Calculated properties

[binary-encounter-Bethe (BEB) theory on Hartree-Fock orbitals with an ωB97M-V threshold] gaseous MnBr(CO)2, name: bromodicarbonylmanganese (remark: not checked against measurements; Hartree-Fock's electronic state may differ from DFT's): total electron-impact ionization cross section Q_ion(8 eV) = 0.0569 Å², total electron-impact ionization cross section Q_ion(10 eV) = 0.285 Å², total electron-impact ionization cross section Q_ion(12 eV) = 0.960 Å², total electron-impact ionization cross section Q_ion(15 eV) = 2.39 Å², total electron-impact ionization cross section Q_ion(20 eV) = 4.53 Å², total electron-impact ionization cross section Q_ion(30 eV) = 8.05 Å²
[binary-encounter-Bethe (BEB) theory on Hartree-Fock orbitals with an ωB97M-V threshold] gaseous Ir(hfac)(C2H4)2, name: bis(ethylene)(hexafluoroacetylacetonato)iridium (remark: not checked against measurements; Hartree-Fock's electronic state may differ from DFT's): total electron-impact ionization cross section Q_ion(8 eV) = 0.0199 Å², total electron-impact ionization cross section Q_ion(10 eV) = 0.346 Å², total electron-impact ionization cross section Q_ion(12 eV) = 1.25 Å², total electron-impact ionization cross section Q_ion(15 eV) = 3.36 Å², total electron-impact ionization cross section Q_ion(20 eV) = 7.88 Å², total electron-impact ionization cross section Q_ion(30 eV) = 17.1 Å²
[binary-encounter-Bethe (BEB) theory on Hartree-Fock orbitals with an ωB97M-V threshold] gaseous Rh(CO)(PH3), name: carbonyl(phosphine)rhodium (remark: not checked against measurements; Hartree-Fock's electronic state may differ from DFT's): total electron-impact ionization cross section Q_ion(8 eV) = 0.0859 Å², total electron-impact ionization cross section Q_ion(10 eV) = 0.503 Å², total electron-impact ionization cross section Q_ion(12 eV) = 1.25 Å², total electron-impact ionization cross section Q_ion(15 eV) = 2.68 Å², total electron-impact ionization cross section Q_ion(20 eV) = 5.38 Å², total electron-impact ionization cross section Q_ion(30 eV) = 9.29 Å²
[binary-encounter-Bethe (BEB) theory on Hartree-Fock orbitals with an ωB97M-V threshold] gaseous GeH2(NHMe2), name: (dimethylamine)dihydridogermanium (remark: not checked against measurements): total electron-impact ionization cross section Q_ion(8 eV) = 0.118 Å², total electron-impact ionization cross section Q_ion(10 eV) = 0.957 Å², total electron-impact ionization cross section Q_ion(12 eV) = 1.89 Å², total electron-impact ionization cross section Q_ion(15 eV) = 3.38 Å², total electron-impact ionization cross section Q_ion(20 eV) = 6.03 Å², total electron-impact ionization cross section Q_ion(30 eV) = 9.83 Å²
[binary-encounter-Bethe (BEB) theory on Hartree-Fock orbitals with an ωB97M-V threshold] gaseous Se(iPr)2, name: diisopropylselenium (remark: not checked against measurements): total electron-impact ionization cross section Q_ion(8 eV) = 0.0237 Å², total electron-impact ionization cross section Q_ion(10 eV) = 0.679 Å², total electron-impact ionization cross section Q_ion(12 eV) = 1.52 Å², total electron-impact ionization cross section Q_ion(15 eV) = 3.38 Å², total electron-impact ionization cross section Q_ion(20 eV) = 7.88 Å², total electron-impact ionization cross section Q_ion(30 eV) = 14.4 Å²
[binary-encounter-Bethe (BEB) theory on Hartree-Fock orbitals with an ωB97M-V threshold] gaseous Mo(PhEt)(CO)3, name: tricarbonyl(ethylbenzene)molybdenum (remark: not checked against measurements; Hartree-Fock's electronic state may differ from DFT's): total electron-impact ionization cross section Q_ion(8 eV) = 0.382 Å², total electron-impact ionization cross section Q_ion(10 eV) = 1.69 Å², total electron-impact ionization cross section Q_ion(12 eV) = 3.00 Å², total electron-impact ionization cross section Q_ion(15 eV) = 5.22 Å², total electron-impact ionization cross section Q_ion(20 eV) = 10.6 Å², total electron-impact ionization cross section Q_ion(30 eV) = 19.8 Å²
[binary-encounter-Bethe (BEB) theory on Hartree-Fock orbitals with an ωB97M-V threshold] gaseous Mg(NH2)(NEt2), name: amido(diethylamido)magnesium (remark: not checked against measurements): total electron-impact ionization cross section Q_ion(8 eV) = 0.163 Å², total electron-impact ionization cross section Q_ion(10 eV) = 0.740 Å², total electron-impact ionization cross section Q_ion(12 eV) = 1.51 Å², total electron-impact ionization cross section Q_ion(15 eV) = 3.24 Å², total electron-impact ionization cross section Q_ion(20 eV) = 7.22 Å², total electron-impact ionization cross section Q_ion(30 eV) = 13.0 Å²
[binary-encounter-Bethe (BEB) theory on Hartree-Fock orbitals with an ωB97M-V threshold] gaseous InMe(iPr), name: isopropyl(methyl)indium (remark: not checked against measurements): total electron-impact ionization cross section Q_ion(8 eV) = 0.306 Å², total electron-impact ionization cross section Q_ion(10 eV) = 0.924 Å², total electron-impact ionization cross section Q_ion(12 eV) = 1.63 Å², total electron-impact ionization cross section Q_ion(15 eV) = 3.10 Å², total electron-impact ionization cross section Q_ion(20 eV) = 6.54 Å², total electron-impact ionization cross section Q_ion(30 eV) = 11.2 Å²